DFT results

crystal	case	theory	remark	result
clean RuAl(110) surface	C atom (bonded to H and 2 C, and to Ru and Al of the surface; one of 2 alike) of intact adsorbed (benzene)(1,3-cyclohexadiene)ruthenium, surface coverage 1.00 nm⁻²	RPBE ΔSCF on r2SCAN+rVV10 geometries	its lab check passed, but had no case like this; partly dissociated, with a bond stretched by over 18%; at best metastable, as a reacted form is lower	Fermi-referenced C 1s XPS binding energy calibrated to a single measured peak 284.40 eV
gadolinium-doped AlN, rocksalt phase, doping level 16.7% of cation sites	σ = 0, single SQS configuration, Al40Gd8N48	PBEsol	the same calculation in r2SCAN+rVV10 missed its lab check	relative energy with respect to the wurtzite phase 323.5 meV per formula unit